First-principles data

C at the Σ3 (112)[1-10] symmetric tilt grain boundary in fcc Ir, one solute atom per 0.72 nm² / RPBE (remark: the same calculation in r2SCAN missed its lab check) / segregation energy from an interstitial site in bulk Ir (negative if bound) (most stable site): -0.92 eV